Calculated properties

| Crystal | Symmetry | Case | Theory | Remark | Result |
|---|---|---|---|---|---|
| α-cristobalite SiO2(101) with a surface OCH3 density of 4.9 nm⁻² | - | etch step (*O)3Si(OCH3) + HF(g) + HF(g) → (*O)2SiF(OCH3) + *OH + HF(g) (HF breaking the Si-O back bond, with a second HF as the proton's relay), 1.63 nm² slab model | rev-vdW-DF2//r2SCAN+rVV10 | r2SCAN+rVV10 missed its lab check on barriers; a better way to the gas may need less | overall activation barrier including desorption (largest uphill energy difference from any state to a later one) 1.44 eV |
| InGaZnO4 in a low-density amorphous state at 5.53 g/cm³ | - | O atom (bonded to 1 In, 1 Ga and 2 Zn; 3.18 Å from the defect) at interstitial H (charge -1; as H on metal; nearest metals Ga at 1.5 Å, Ga at 2.7 Å, Ga at 2.8 Å, Ga at 3.2 Å and Zn at 3.3 Å) | LAK on r2SCAN geometries | such values missed their lab check; a learned potential made the glass; usually not the lowest form at this charge; includes a lasting rearrangement of the glass | ¹⁷O NMR quadrupolar coupling parameter C_Q -2.51 MHz |
| hydroxylated m-HfO2(-111) with terminal and bridging OH coverages of 2.3 and 2.3 nm⁻² | - | C atom (in C12H30N4W; bonded to N and 3 C; C-N 1.44 Å, C-C 1.53 to 1.54 Å) of reacted W(NtBu)2(NMe2)2 (turned into C12H31N4OW (with OH from the slab, on Hf and O)), adsorbate coverage of 0.57 per nm² | HSE06 ΔSCF on r2SCAN+rVV10 geometries | not checked against measurements; other products may be lower | core-level C 1s binding-energy shift (relative to C bonded to N and 3 C in gaseous W(NtBu)2(NMe2)2) 0.35 eV |
| the gas-phase ligand exchange Nb(CH3)2Cl3 + Al(CH3)3 → Nb(CH3)3Cl2 + Al(CH3)2Cl | - | - | collision theory for hard spheres 5 Å across | not checked against measurements; no saddle was found, and the real rate may be far lower | log10 of an upper bound on the high-pressure-limit rate coefficient in cm³ molecule⁻¹ s⁻¹ at 100 °C -9.5; log10 of an upper bound on the high-pressure-limit rate coefficient in cm³ molecule⁻¹ s⁻¹ at 200 °C -9.5; log10 of an upper bound on the high-pressure-limit rate coefficient in cm³ molecule⁻¹ s⁻¹ at 300 °C -9.4; log10 of an upper bound on the high-pressure-limit rate coefficient in cm³ molecule⁻¹ s⁻¹ at 400 °C -9.4 |
| reaction RhCp(CO)2* → Rh(CO)2* + (Cp)* on Rh(111) precovered with 5.7 CO per nm² | - | lateral cell area: 1.57 nm² | rev-vdW-DF2 | this method missed its lab check on clean surfaces' barriers; DFT didn't follow the whole path; the clean surface's value is doubtful | change in transition-state energy from the clean surface, with both energies relative to the gas 0.05 eV |
| Si–H bond oxidation in SiH(OH)2-H by aqueous H2O2 | - | 3 additional explicit water molecules, 1 M etchant, stepwise oxidation, alternative to the lowest pathway found | DLPNO-CCSD(T)/CBS//B3LYP-D4 plus ωB97M-V/SMD solvation | this method missed its lab check | activation free energy at 25 °C (largest rise from the reactants or any earlier minimum) 125.4 kJ/mol |
| dissociation of adsorbed N2H4 into 2 adsorbed NH2 on Ir(211) at a F precoverage of 12.8 nm⁻² | - | lateral cell area: 1.09 nm² | RPBE//rev-vdW-DF2 | the layer rearranges into a higher form than its reference, and a lower one may exist; any barrier to entering the layer is left out | energy of the activated complex relative to the reactant in the gas phase -0.89 eV |
| clean Si(001)-(2×1) surface | - | band of the bend of SnH bonded to three Si (2 modes per cell) at the reacting site after the step AsH3(g) → AsH2* + H* (at the two atoms of one dimer (bare Si and bare Sn)), A_cell = 2.4 nm² | r2SCAN+rVV10 | the product may have lower forms | harmonic freq. (intensity-weighted avg.) 459 cm-1; harmonic frequency with H replaced by D 325 cm-1 |
| a-InGaZnO (In:Ga:Zn = 2:1:3) | - | O atom (bonded to 1 In and 2 Zn; 3.71 Å from the defect) at interstitial H (charge -1; as H on metal; nearest metals Ga at 1.6 Å, In at 2.1 Å, In at 2.9 Å, Zn at 3.4 Å and Ga at 3.7 Å) | r2SCAN meta-GGA | such values missed their lab check; a learned potential made the glass; usually not the lowest form at this charge; includes a lasting rearrangement of the glass | ¹⁷O NMR quadrupolar coupling parameter C_Q 5.45 MHz; quadrupolar asymmetry parameter ηQ 0.85 |
| wurtzite aluminum nitride | - | (Sc_Al–Ti_Al) defect complex, charge -1, spin 1, about Cs symmetry, nucleus: N with 2 Al at 1.81 Å, 1 Ti at 2.03 Å and 1 Sc at 2.05 Å, 2.03 Å from the atom with the most spin | r2SCAN on HSE06 geometries | in a test radical the isotropic part was over 25% off the all-electron value | ¹⁴N isotropic hyperfine coupling constant -1.95 MHz; ¹⁴N anisotropic hyperfine constant b (A∥ = a + 2b) -0.66 MHz |
| alpha-gallium nitride | - | (Li_Ga–v_N) defect complex, charge 0, spin 1/2, about Cs symmetry, nucleus: Ga with 4 N at 1.93 to 1.98 Å, 6.21 Å from the atom with the most spin | DD-PBE0 on HSE06 geometries | this charge is never the stable one | ⁶⁹Ga quadrupolar coupling constant CQ 9.31 MHz; spin-up minus spin-down electron count in the atom's Voronoi cell 0.003 electrons |
| bilayer of SnSSe (Se-Sn-S from the bottom) on PtSe2 in AbC BaC stacking | - | site letters run upward, cations lowercase and anions uppercase, layers constrained to equal in-plane lattice constants | rev-vdW-DF2 | not checked against measurements | change in electrostatic potential from the bottom vacuum to the top vacuum -325.4 mV; interlayer shear mode (SM) frequency for rigid layers 14.6 cm-1; wavenumber of the rigid-layer breathing mode 28.0 cm-1 |
| NiO (100) surface, no adsorbates | - | reaction NiCl2(PMe3)2* + 2 H* (on O) → Ni vacancy holding 2 H + NiCl2(PMe3)2(g) at a top Ni atom (originally bonded to 5 O), A = 1.38 nm² per surface cell | RPBE//r2SCAN+rVV10 | not checked against measurements; another spin state is close in energy | energy to desorb the etch product -0.56 eV |
| bare Co(0001) | - | band of the symmetric Co-Mo stretch of Mo bonded to Cl, four Co and two O (mixed with the motion of the slab's own bonds; one mode per cell) at the reacting site after the step MoO2Cl2 → MoO2Cl* + Cl*, 0.8 nm² cell | DFT (PBEsol) | such values missed their lab check in r2SCAN+rVV10; the product may have lower forms; less sure, as it couples to atoms that were held | harmonic frequency 315 cm-1 |
| one Ti interstitial in FSG (SiOF) with 7% F | - | midgap Fermi level | DD-PBE0 on r2SCAN geometries | not checked against measurements; the glass is a bond-switching model | equilibrium charge state 2 e |
| tantalum nitride | P-62m | Re diffusion via vacancies, Ta sublattice, paired with V_Ta, rich limits at the elemental references or the onset of spontaneous vacancy formation, other compounds not considered | r2SCAN meta-GGA | this method missed its lab check; may not be converged with the cell's size; diffusion in real samples may be far faster | Ea for diffusion, equilibrium cv, Ta-rich 6.09 eV; Ea for diffusion, equilibrium cv, N-rich 3.39 eV |
| H-Ge(111) surface with each top Ge atom singly terminated | - | etch step (*Ge)GeBr3 + HF(g) + H2O(g) → *GeH + GeBr3F(g) + H2O(g) (HF breaking the last Ge-Ge back bond, with H2O as the proton's relay), 1.25 nm² slab model | transition-state theory on rev-vdW-DF2//r2SCAN+rVV10 | r2SCAN+rVV10 missed its lab check on barriers; a lower path may exist | log base 10 of the per-second reaction rate constant of the adsorbed species at 25 °C -27.8; log base 10 of the per-second reaction rate constant of the adsorbed species at 250 °C -11.0; log base 10 of the per-second reaction rate constant of the adsorbed species at 600 °C -2.1 |
| YAl3N4 | Cm | point defect Ag_Al, ordered compound, not a random alloy, Wyckoff site 2a, 4 × N at d_avg = 1.96 Å, Δμi = 0 for every element i (relative to the pure element) | HSE06 hybrid DFT | not checked against measurements | E_form (EF at midgap) 5.20 eV; lowest-formation-energy charge state at midgap -2 e; E_form at the VBM (q = +4) 3.93 eV; E_form at the VBM (q = +3) 4.40 eV; E_form at the VBM (q = 0) 6.74 eV; E_form at the VBM (q = -1) 7.59 eV |
| 1 ML H(fcc)/Ru(0001) | - | Cl atom (bonded to Si; one of 2 alike) of intact adsorbed SiCl2, adsorbate coverage of 0.99 per nm² | r2SCAN ΔSCF on r2SCAN+rVV10 geometries | its lab check passed, but had no case like this; a bond of the surface opens | Cl 2p3/2 binding energy (referenced to the Fermi level, calibrated to one measured line) 198.87 eV |
| zircon-type ZrSiO4 | - | (N_O–Y_Zr) defect complex, defect charge 0, total spin 1, approximate point group Cs | PBEsol on HSE06 geometries | such values missed their lab check; not corrected for spin contamination; values under 150 MHz may be the supercell's | spin-spin dipolar zero-field splitting parameter D 35322 MHz; unsigned ZFS E value (electron spin dipolar term only) 33 MHz |
| monoclinic zirconia | P21/c | (Ge_Zr–Nb_Zr) defect complex, charge -2, spin 1/2, about C1 symmetry, nucleus: Nb with 7 O at 2.00 to 2.28 Å, part of the defect and with the most spin | r2SCAN on HSE06 geometries | - | spin-up minus spin-down electron count in the atom's Voronoi cell 0.722 electrons |
| IrSi | Pnma | free-standing 3.14 nm thick (001) film, 40 atomic layers, both faces Si-terminated and cut 0.89 Å above the next Ir layer, 300 K, current along [100] | PBEsol on rescaled r2SCAN geometries | not checked against measurements | G_ball/W 5.93 G₀/nm; conductance per unit cross-section in the ballistic limit 0.147 ×10¹⁵ S/m²; ballistic conductance per area normalized to the bulk value 0.734; conductivity relative to bulk at the same constant relaxation time 0.449 |
| reaction Al(EtCp)Cl* → AlCl* + (EtCp)* on Al/Ru-terminated RuAl(110) | - | - | harmonic transition-state theory on optB88-vdW//rev-vdW-DF2 | the same calculation in rev-vdW-DF2 missed its lab check on barriers | base-10 logarithm of the per-site reverse rate constant in s⁻¹ at 300 °C and unit coverages 9.6 |
| reaction NiCp2(g) + 1/3 (CH3)2NNH2(g) → Ni(s) + 2 CpH(g) + 2/3 HCN(g) | - | - | CCSD(T) with measured sublimation enthalpies | - | ΔHr at 298 K 0.50 eV |
| amorphous In-Ga-Zn oxide (In:Ga:Zn = 1:1:4) | - | O atom (neighbours Ga at 1.88 Å (which has 4 O), Zn at 1.95 Å (4 O), In at 2.16 Å (6 O)), defect-free, quenched sample 6, 1 eV broadening, energy scale calibrated to ZnO's measured peak | r2SCAN with half a core hole | not checked against measurements; a learned potential made the glass | oxygen K-edge photoabsorption cross section at peak 1 of 3 1.00 Mb; O K-edge XAS intensity at the top of peak 2 of 3 (as a cross section) 1.02 Mb; O K-edge XAS peak height (absolute cross section, 3rd of 3 peaks) 0.88 Mb |
| surface reaction N2H4(ads) → 2 NH2(ads) on Mo(110) with 2.3 preadsorbed acetylacetonate ligands per nm² | - | 1.75 nm² cell, acac: acetylacetonate | rev-vdW-DF2 | this method missed its lab check on clean surfaces' barriers; the layer has a lower arrangement that the search missed | forward activation barrier from the adsorbed reactant 0.42 eV |
| a-InGaZnO (In:Ga:Zn = 1:1:2) | - | O atom (bonded to 1 Ga and 3 Zn; 3.36 Å from the defect) at an O vacancy (charge +2; the missing O was bonded to 1 Ga and 3 Zn; nearest metals Zn at 1.7 Å, Zn at 2.4 Å, Ga at 2.4 Å, Zn at 3.0 Å and Ga at 3.3 Å) | HSE06 on r2SCAN geometries | such values missed their lab check; a learned potential made the glass; includes a lasting rearrangement of the glass | ¹⁷O NMR quadrupolar coupling parameter C_Q 4.07 MHz |
| c-indium oxide | - | point defect Ru_In, charge +1, spin 1, on the In site with 6 O at a mean 2.18 Å, about Ci symmetry, nucleus: Ru with 6 O at 1.97 to 2.05 Å, part of the defect and with the most spin | DD-PBE0 on HSE06 geometries | not checked against measurements | ¹⁰¹Ru quadrupole coupling constant CQ 155 MHz |
| bare wurtzite ZnO(10-10) | - | reaction Sn(NMe2)4 → Sn(NMe2)3* + NMe2* (dissociative adsorption), 1.34 nm² cell | HSE06-D3(BJ)//r2SCAN+rVV10 | r2SCAN+rVV10 missed its lab check on barriers; a lower path may exist; crowded by its periodic images; the saddle may be that of another motion | activation energy with respect to the adsorbed reactant 1.64 eV; ETS relative to separated reactants -1.87 eV |
| aqueous conversion of [Hg(C2O4)(OH)(H2O)]⁻ (distorted seesaw, singlet, ligand bound by 2 carboxyl O) to [Hg(C2O4)(OH)]⁻ (T-shaped, singlet, ligand bound by 2 carboxyl O) | - | balanced by liquid water; ligand, in any protonation state: oxalate | PBE0-D3(BJ)/SMD//B3LYP-D4 with no outer waters | not checked against measurements | standard-state Gibbs free energy change (25 °C) -8.3 kJ/mol |
| amorphous In-Ga oxide (In:Ga = 2:1) | - | In atom (with a share of the trapped electrons; neighbours O at 2.06, 2.11 and 2.13 Å; nearest metal Ga at 2.64 Å; 5.34 Å from the defect) at interstitial H (charge -1; as a hydroxyl; nearest metals In at 2.5 Å, In at 2.7 Å, In at 2.7 Å, In at 2.7 Å and In at 2.8 Å) | r2SCAN meta-GGA | such values missed their lab check, which had only other elements; a learned potential made the glass; metals trap two of the electrons, and in HSE06 such forms are almost never as stable as charge +1; includes a lasting rearrangement of the glass | ¹¹⁵In NQCC (C_Q) 352 MHz; quadrupolar asymmetry parameter ηQ 0.06 |
| amorphous Si3N4 at surface coverages of 4.3 nm⁻² for NH2 and 4.3 nm⁻² for NH | - | band of the symmetric N-H stretch of NH2 bonded to Si (2 modes per cell) at the reacting site before the step N-H* + SiMe3(NMe2) → N-SiMe3* + HNMe2, A_cell = 1.2 nm² | r2SCAN+rVV10 | such values missed their lab check in r2SCAN+rVV10; one small patch, and a learned potential made the glass | harmonic freq. (intensity-weighted avg.) 3486 cm-1; Morse-estimated fundamental ν01 3328 cm-1; harmonic frequency with H replaced by D 2520 cm-1 |